Calculated properties

crystal & symmetry & functional & formation energy [eV/atom] \\
\hline
CsAgLi2Sn2S4 & Cm & MACE-MPA-0 (machine-learned potential) & -0.71 \\
AuGa5Te8 & P-42m & PBEsol & -0.25 \\
Sr2Y2LiAgSe6 & Amm2 & PBEsol & -1.68 \\
TaRu5 & Cmmm & PET-OMat-S (machine-learned potential) & -0.07 \\